K3TaS4 [Pnma]; r2SCAN+rVV10; ⟨V_Bader⟩(K): 21.9 Å3; ⟨V_Bader⟩(Ta): 14.6 Å3; ⟨V_Bader⟩(S): 37.2 Å3
intermetallic NbNiAuZn [P4mm, no. 99]; DFT-r2SCAN; ⟨V_Bader⟩(Nb): 14.3 Å3; ⟨V_Bader⟩(Ni): 13.2 Å3; ⟨V_Bader⟩(Au): 19.4 Å3; ⟨V_Bader⟩(Zn): 11.6 Å3
calcium lead uranium sulfide (Ca₂PbUS₆) [R3, no. 146]; r2SCAN+rVV10; ⟨V_Bader⟩(Ca): 13.8 Å3; ⟨V_Bader⟩(Pb): 24.4 Å3; ⟨V_Bader⟩(U): 17.5 Å3; ⟨V_Bader⟩(S): 31.9 Å3
YBS₃ [P2₁/c, no. 14]; DFT-r2SCAN; ⟨V_Bader⟩(Y): 14.6 Å3; ⟨V_Bader⟩(B): 3.8 Å3; ⟨V_Bader⟩(S): 26.1 Å3
cesium gallium selenide (Cs₅Ga₃Se₇) [C2/m, no. 12]; r2SCAN+rVV10; ⟨V_Bader⟩(Cs): 39.5 Å3; ⟨V_Bader⟩(Ga): 14.4 Å3; ⟨V_Bader⟩(Se): 40.8 Å3
intermetallic BaCaGa [C2/m, no. 12]; DFT-r2SCAN; ⟨V_Bader⟩(Ba): 36.6 Å3; ⟨V_Bader⟩(Ca): 23.4 Å3; ⟨V_Bader⟩(Ga): 48.2 Å3
Sr2Mg5Ag4 [Immm]; DFT-r2SCAN; ⟨V_Bader⟩(Sr): 20.8 Å3; ⟨V_Bader⟩(Mg): 14.7 Å3; ⟨V_Bader⟩(Ag): 37.8 Å3
intermetallic Ca₂Au₅Ga₂ [P4/mmm, no. 123]; DFT-r2SCAN; ⟨V_Bader⟩(Ca): 13.3 Å3; ⟨V_Bader⟩(Au): 24.1 Å3; ⟨V_Bader⟩(Ga): 16.7 Å3
C₆H₄O₄N₂·2H₂O [P1̄, no. 2]; r2SCAN+rVV10; ⟨V_Bader⟩(C): 7.0 Å3; ⟨V_Bader⟩(H): 2.5 Å3; ⟨V_Bader⟩(O): 16.2 Å3; ⟨V_Bader⟩(N): 13.7 Å3
calcium silver germanide (Ca₃AgGe₃) [Cmcm, no. 63]; DFT-r2SCAN; ⟨V_Bader⟩(Ca): 14.9 Å3; ⟨V_Bader⟩(Ag): 25.9 Å3; ⟨V_Bader⟩(Ge): 31.5 Å3
Ca₆As₂PBr₃ [C2/m, no. 12]; r2SCAN+rVV10; ⟨V_Bader⟩(Ca): 14.6 Å3; ⟨V_Bader⟩(As): 41.5 Å3; ⟨V_Bader⟩(P): 39.1 Å3; ⟨V_Bader⟩(Br): 39.7 Å3
Ba8RhPdAg2 [P2/m]; DFT-r2SCAN; ⟨V_Bader⟩(Ba): 44.8 Å3; ⟨V_Bader⟩(Rh): 47.7 Å3; ⟨V_Bader⟩(Pd): 49.5 Å3; ⟨V_Bader⟩(Ag): 55.6 Å3
strontium tantalum molybdenum oxide (Sr₂TaMoO₆) [Fm3̄m, no. 225]; r2SCAN+U; ⟨V_Bader⟩(Sr): 16.7 Å3; ⟨V_Bader⟩(Ta): 8.7 Å3; ⟨V_Bader⟩(Mo): 11.4 Å3; ⟨V_Bader⟩(O): 13.2 Å3
cesium titanium sulfide (Cs₂TiS₃) [Cmcm, no. 63]; r2SCAN+rVV10; ⟨V_Bader⟩(Cs): 37.3 Å3; ⟨V_Bader⟩(Ti): 9.6 Å3; ⟨V_Bader⟩(S): 33.2 Å3
Mg2Ni2Al [Immm]; DFT-r2SCAN; ⟨V_Bader⟩(Mg): 6.1 Å3; ⟨V_Bader⟩(Ni): 25.9 Å3; ⟨V_Bader⟩(Al): 11.5 Å3
CsGeON [Pca2₁, no. 29]; DFT-r2SCAN; ⟨V_Bader⟩(Cs): 33.0 Å3; ⟨V_Bader⟩(Ge): 8.8 Å3; ⟨V_Bader⟩(O): 16.9 Å3; ⟨V_Bader⟩(N): 15.6 Å3
LuPt2Si [Pnma]; DFT-r2SCAN; ⟨V_Bader⟩(Lu): 13.3 Å3; ⟨V_Bader⟩(Pt): 21.4 Å3; ⟨V_Bader⟩(Si): 11.2 Å3
Ba₅SrLa₂Fe₄O₁₅ [Cc, no. 9]; r2SCAN+U; ⟨V_Bader⟩(Ba): 23.7 Å3; ⟨V_Bader⟩(Sr): 15.6 Å3; ⟨V_Bader⟩(La): 17.5 Å3; ⟨V_Bader⟩(Fe): 9.2 Å3; ⟨V_Bader⟩(O): 14.8 Å3
sodium tetraiodoindate [P2₁/c, no. 14]; r2SCAN+rVV10; ⟨V_Bader⟩(Na): 10.2 Å3; ⟨V_Bader⟩(In): 21.7 Å3; ⟨V_Bader⟩(I): 53.1 Å3
intermetallic UNiRuPt [Pmmm, no. 47]; DFT-r2SCAN; ⟨V_Bader⟩(U): 16.7 Å3; ⟨V_Bader⟩(Ni): 11.8 Å3; ⟨V_Bader⟩(Ru): 15.4 Å3; ⟨V_Bader⟩(Pt): 18.3 Å3
intermetallic TiCoZn [Cmcm, no. 63]; DFT-r2SCAN; ⟨V_Bader⟩(Ti): 10.4 Å3; ⟨V_Bader⟩(Co): 16.1 Å3; ⟨V_Bader⟩(Zn): 13.5 Å3
Au₃NbTe₂Se₂ [Cmm2, no. 35]; r2SCAN+rVV10; ⟨V_Bader⟩(Au): 26.6 Å3; ⟨V_Bader⟩(Nb): 15.0 Å3; ⟨V_Bader⟩(Te): 35.7 Å3; ⟨V_Bader⟩(Se): 30.4 Å3
C7H6N4S3 [P21]; r2SCAN+rVV10; ⟨V_Bader⟩(C): 8.5 Å3; ⟨V_Bader⟩(H): 6.6 Å3; ⟨V_Bader⟩(N): 13.7 Å3; ⟨V_Bader⟩(S): 23.3 Å3
C₃H₉AlO₉ [R3̄, no. 148]; r2SCAN+rVV10; ⟨V_Bader⟩(Al): 3.1 Å3; ⟨V_Bader⟩(H): 3.0 Å3; ⟨V_Bader⟩(C): 6.4 Å3; ⟨V_Bader⟩(O): 16.6 Å3